DFT results

1. Li2CeN2 (space group P-3m1): DFT-HSE06 calculated band gap 2.76 eV
2. LuGaO3 (space group P63cm), (11-20) surface plane: DFT-r2SCAN adsorption energy of H2O on a metal or metalloid ion -1.18 eV, adsorption energy of NH3 on a metal or metalloid ion -1.06 eV, adsorption energy of H2O on a metal or metalloid ion less that of NH3 -0.12 eV
3. AlAsO3 (space group R-3): r²SCAN+D4 bulk modulus 55 GPa
4. Hf2TcAl (space group P4/mmm): DFT-r2SCAN volume 17.9 Å³ per atom